rhombohedral YOF in R-3m, Bi on Y's site, with the pure elements as reservoirs by HSE06 (remark: a hybrid suits this metal reservoir poorly; not checked against measurements) => formation energy with Fermi level in mid gap 6.98 eV, most stable charge with Fermi level in mid gap 0.00 e, formation energy with Fermi level at valence band top (charge +2) 4.57 eV, formation energy with Fermi level at valence band top (charge +1) 5.69 eV, formation energy with Fermi level at valence band top (charge 0) 6.98 eV
bare tetragonal SrTiO3(001), SrO-ended, ordered monolayer of the alcohol C10H5F17O (R-OH → RO* + H*, R = 1H,1H,2H,2H-perfluorodecyl, H* on a surface anion), 2.2 molecules per nm², 2 per cell by rev-vdW-DF2 (remark: this kind of calculation missed its lab check; such tilts were far too large) => mean tilt of the tails from the surface normal 55.5 degrees
α-quartz SiO2 in P3221, Mg on Si's site next to Zr on Si's site, charge -2, atom: Zr with 4 O at 1.84 to 2.00 Å, part of the defect by HSE06 ΔSCF on r²SCAN geometries (remark: such values missed their lab check, which had only other elements) => core-level Zr 3d binding-energy shift (relative to Zr on Si's site at charge 0) -2.59 eV
4H-SiC in P63mc, Al on Si's site next to C on Si's site, 4H polytype, charge 0, spin 1/2, on the quasi-cubic site of Si and the quasi-cubic site of Si, about C1 symmetry, nucleus: C with 4 Si at 1.88 to 1.90 Å, 2.99 Å from the atom with the most spin by HSE06 => isotropic ¹³C hyperfine coupling a 9.51 MHz, axial ¹³C hyperfine coupling b (A∥ = a + 2b) 9.16 MHz, net spin on the atom (in its Voronoi cell) 0.081 electrons, net s spin on the atom (in its PAW sphere) 0.003 electrons, net p spin on the atom (in its PAW sphere) 0.050 electrons
reaction AlCl3* → AlCl2* + Cl* on Al-terminated γ-TiAl(110) precovered with 4.4 N(CH3)2 per nm², supercell area of 1.37 nm² by RPBE//rev-vdW-DF2 (remark: the saddle has no imaginary mode on a rigid slab; the layer rearranges into a higher form than its reference, and a lower one may exist; any barrier to entering the layer is left out) => energy of the transition state relative to the gas-phase reactant 1.12 eV
AB thermal ALD cycle for Cu on Cu(111) with A = Cu(P(CH3)3)Cp and B = H2, doses: 10 Pa for 2 s then 100 Pa for 10 s, with 5 s purges by a mean-field microkinetic model on rev-vdW-DF2 (worse than guessing on published processes) (remark: this model missed its lab check; the precursor already loosens a ligand as it lands; the model has no sink for the precursor's carbon, so any that stays limits growth; the precursor may go on decomposing, so the real window may end far lower; the film may be impure) => lowest temperature of the ALD window (scanned from 50 to 400 °C) 50 °C
tetragonal (P42/nmc) HfO2 with La on 6.25% of the cation sites and compensating vacancies on 1.56% of the O sites, with the dopants filling adjacent cation planes in turn, normal to the polar phase's c axis, stress-free, Hf30La2O63 cell by LDA (remark: the same calculation in r2SCAN+rVV10 missed its lab check; the tetragonal cell is distorted, and is tetragonal only on average; linear only in small fields) => mean static permittivity (at fixed strain) 41.5, lowest principal static permittivity (at fixed strain) 24.7, middle principal static permittivity (at fixed strain) 27.4, highest principal static permittivity (at fixed strain) 72.3
amorphous In-Ga-Zn oxide (In:Ga:Zn = 1:4:1), O atom (bonded to 1 In, 2 Ga and 1 Zn; 2.88 Å from the defect) at an O vacancy (charge +2; the missing O was bonded to 1 In, 1 Ga and 1 Zn; nearest metals Zn at 2.2 Å, In at 2.4 Å, Ga at 2.7 Å, Ga at 3.2 Å and Ga at 3.8 Å) by HSE06 on r²SCAN geometries (remark: such values missed their lab check; a learned potential made the glass) => quadrupole coupling C_Q of ¹⁷O 3.77 MHz
sphalerite-type Zn0.67Mg0.33O with Sc occupying 8.33% of the cation sublattice and compensating vacancies occupying 4.17% of it, 0 GPa, Zn26Mg16Sc4O48 quasirandom supercell, single configuration by LDA (remark: not checked against measurements) => energy relative to the wurtzite phase 54.5 meV per formula unit
amorphous In-Zn oxide (In:Zn = 1:5), Zn atom (with a share of the trapped electrons; neighbours O at 1.85 and 2.10 Å; nearest metal Zn at 2.42 Å; 3.02 Å from the defect) at interstitial H (charge -1; as a hydroxyl; nearest metals Zn at 2.4 Å, Zn at 2.4 Å, In at 2.6 Å, Zn at 2.7 Å and In at 2.9 Å) by LAK ΔSCF on r²SCAN geometries (remark: not checked against measurements; a learned potential made the glass; it may ionize in a larger cell; metals trap two of the electrons, and in HSE06 such forms are almost never as stable as charge +1; without the cell's charged background, about 0.2 eV higher per unit of positive charge) => core-level Zn 2p binding-energy shift (relative to its element's mean in the defect-free film) 0.09 eV
alpha-aluminum oxide in R-3c, No. 167, S on the O site (SO), defect charge +4, off-center S resembling an interstitial next to a vacancy, scattering by free carriers excluded, 1e20 defects per cm³ by HSE06 (partly with r²SCAN force constants) + T-matrix and Boltzmann transport (remark: the same calculation in r2SCAN missed its lab check on dopants that give free carriers; the defect's scattering is probably a little low) => lattice thermal conductivity at 300 K (perpendicular to c) 22.9 W/(m K), lattice thermal conductivity at 300 K (along c) 23.5 W/(m K)
SiGe (F-43m) with Zn on 6.25% of the Ge sites (1.5×10²¹ cm⁻³), ordered alloy, periodic array of neutral dopants, at the undoped r2SCAN lattice, no spin-orbit coupling by r2SCAN (remark: not checked against measurements) => Fermi level below the valence band edge (undoped host with as many holes in jellium) 0.668 eV
gaseous WCl3Br, name: bromotrichlorotungsten by binary-encounter-Bethe (BEB) theory on G0W0 levels//ωB97X-D3(BJ) (remark: not checked against measurements) => total electron-impact ionization cross section at 10 eV 0.280 Å², total electron-impact ionization cross section at 12 eV 0.749 Å², total electron-impact ionization cross section at 15 eV 3.32 Å², total electron-impact ionization cross section at 20 eV 8.32 Å², total electron-impact ionization cross section at 30 eV 14.5 Å², total electron-impact ionization cross section at 50 eV 18.9 Å²
non-crystalline In-Zn oxide of metal composition In:Zn = 1:3, O atom (bonded to 1 In and 3 Zn; 2.92 Å from the defect) at an O vacancy holding one H (charge +1; as H on metal; the missing O was bonded to 4 Zn; nearest metals Zn at 1.9 Å, Zn at 2.0 Å, Zn at 2.1 Å, Zn at 2.7 Å and Zn at 3.4 Å) by r2SCAN (remark: not checked against measurements; a learned potential made the glass; without the cell's charged background, about 0.2 eV higher per unit of positive charge; with the core hole its sign may differ) => initial-state O 1s binding-energy shift (relative to its element's mean in the defect-free film) -0.07 eV, initial-state O 1s binding-energy shift (relative to the same atom without the defect) 0.07 eV
zinc oxide, Mo on the Zn site (MoZn), charge state +3, 1 unpaired electron, free-carrier scattering neglected, defect concentration 1×10²⁰ cm⁻³, directionally averaged by r²SCAN + T-matrix and Boltzmann transport (remark: this method missed its lab check on dopants that give free carriers; the defect's scattering is probably a little low; leaves out scattering by the defect's spin or reorientation) => lattice thermal conductivity at 300 K (free paths limited by boundaries to 20 nm) 7.65 W/(m K), lattice thermal conductivity at 300 K (free paths limited by boundaries to 100 nm) 12.0 W/(m K), lattice thermal conductivity at 300 K (free paths limited by boundaries to 1000 nm) 16.9 W/(m K)
vacancy-compensated Zn-doped Pca2₁ ZrO2, Zn on 3.12% of cation sites and vacancies on 1.56% of O sites, (111) film, -2% biaxial strain, Zr31ZnO63 SQS cell, homogeneous polarization switching with polar and spacer layers interchanged by PBEsol (remark: the same calculation in r2SCAN+rVV10 missed its lab check; real films switch at far lower fields) => intrinsic coercive field from the path's steepest slope (forward) 7.3 MV/cm, intrinsic coercive field from the path's steepest slope (backward) 4.7 MV/cm
non-crystalline In-Zn oxide of metal composition In:Zn = 1:2, O atom (bonded to 2 In and 2 Zn at 1.95 to 2.20 Å), no defects, quench #3 by r2SCAN (remark: such values missed their lab check; a learned potential made the glass) => quadrupole coupling C_Q of ¹⁷O 1.79 MHz, field-gradient asymmetry η 0.56
hexagonal La2O3 in P-3m1, Hf on La's site next to a vacancy of O, in its lowest form at each charge by HSE06 (remark: not checked against measurements) => change in formation energy at a hydrostatic volume change of -1.5% (charge +3, Fermi level at the valence band top) -31 meV, change in formation energy at a hydrostatic volume change of +1.5% (charge +3, Fermi level at the valence band top) 11 meV, change in formation energy at -2% biaxial strain in the (001) plane (charge +3, Fermi level at the valence band top) -206 meV, change in formation energy at +2% biaxial strain in the (001) plane (charge +3, Fermi level at the valence band top) 374 meV, change in formation energy at -1% strain under uniaxial stress along [100] in the most favourable orientation (charge +3, Fermi level at the valence band top) 64 meV, change in formation energy at +1% strain under uniaxial stress along [100] in the most favourable orientation (charge +3, Fermi level at the valence band top) 54 meV
diamond-cubic Ge in Fd-3m, C on Ge's site next to a vacancy of Ge, at the measured lattice, charge -1, spin 1/2, about Cs symmetry, nucleus: Ge with 4 Ge at 2.45 to 2.46 Å, 5.81 Å from the atom with the most spin by HSE06 (remark: sensitive to the k-mesh) => net spin on the atom (in its Voronoi cell) 0.013 electrons, net s spin on the atom (in its PAW sphere) 0.001 electrons, net p spin on the atom (in its PAW sphere) 0.007 electrons
clean Si(001)-2×1 terminated by a monolayer of As, reaction In (adatom) + As (top layer) → In (top layer) + As (adatom) (an adatom's exchange into the top layer), 2.36 nm² supercell by rev-vdW-DF2//r²SCAN+rVV10 (remark: not checked against measurements) => reaction energy 0.86 eV
bare Ni(111) surface, ordered monolayer of the phosphonic acid C11H25O3P (R-PO(OH)2 → RPO3H* + ½ H2, R = undecyl) by optB88-vdW on rev-vdW-DF2 geometries (remark: not checked against measurements; a small difference, which magnifies errors) => reaction energy per added molecule (on going from 3.21 to 3.85 per nm², negative if favourable) -2.5 eV, reaction energy per added molecule (on going from 3.85 to 4.81 per nm², negative if favourable) -3.3 eV
the reaction Mo(PF3)6(g) + 18 CH3CH(CH3)OH(g) → Mo(s) + 18 CH3C(CH3)O(g) + 6 PH3(g) + 18 HF(g) by optB88-vdW//rev-vdW-DF2 (remark: this method missed its lab check, putting depositions too far uphill) => reaction free energy with each gas at 1 bar (300 °C) -0.32 eV
Si0.5Ge0.5(100)-p(2×2) (clean, asymmetric-dimer model), surface Si atom (bonded to Si and 2 Ge, and to Cl of the adsorbate; 0.6 Å below the adsorbate-free surface's top heavy atom) beside intact adsorbed AlMe2Cl, adsorption density 0.82 nm⁻² by r²SCAN on r²SCAN+rVV10 geometries (remark: one random arrangement of the alloy; at best metastable, as a reacted form is lower) => Bader charge of Si (ground state) 0.44 e, Bader charge of Si (with the core hole, counting its charge) -0.32 e
niobium trialuminide in I4/mmm, No. 139, Pd dissolved, chemical-potential range limited by precipitation of the pure elements or by vacancies forming spontaneously, without other compounds as competing phases by RPBE on r²SCAN geometries (remark: the same calculation in r2SCAN missed its lab check) => equilibrium activation energy of diffusion by Al vacancies, from its most stable site (Nb-rich) 3.53 eV, equilibrium activation energy of diffusion by Al vacancies, from its most stable site (Al-rich) 5.02 eV